DFT results

Formula	System	Method	Remark	Result
the gas-phase dissociative ionization e⁻ + SnHEt → SnH⁺ + C2H5 + 2 e⁻	-	CCSD(T)//ωB97X-D3(BJ)	not checked against measurements	0 K thermochemical threshold energy 9.44 eV
the reaction Ni(CH2CHCH2)(Cp)* → Ni(cyclo[CCHCHCHCH])(CH2CHCH2)* + H* on Al/Ni-terminated NiAl(110) precovered with 12.8 Al per nm²	0.94 nm² cell	rev-vdW-DF2	this method missed its lab check on clean surfaces' barriers; it binds differently on the clean surface	transition-state destabilisation relative to the clean surface, both energies referenced to the gas (positive = less stable) 0.17 eV
gaseous Zr(tBu)Cl3⁺	doublet, cation of: (tert-butyl)trichlorozirconium	ωB97X-D3(BJ)	-	largest Cl–Zr–Cl bond angle 112 °
(110)-oriented tungsten with 3.5 × 10¹⁴ hydrogen atoms/cm² added to its bare surface	recoil ejection of H from the surface, momentum imparted along the outward normal to the topmost atom, H, held to the surface by 3 H-W bonds, 0.85 nm² surface cell at 0 K	r²SCAN molecular dynamics	this method missed its lab check on differences between elements' cohesive energies; from the kinematics of one elastic head-on hit from behind, so not a sputtering threshold	binary-collision lower limit on the He ion energy needed for the threshold recoil 5.08 eV; binary-collision lower limit on the Ne ion energy needed for the threshold recoil 18.0 eV; binary-collision lower limit on the Ar ion energy needed for the threshold recoil 34.0 eV; binary-collision lower limit on the Kr ion energy needed for the threshold recoil 69.5 eV; binary-collision lower limit on the Xe ion energy needed for the threshold recoil 108 eV; threshold electron energy for knock-on ejection 1.50 keV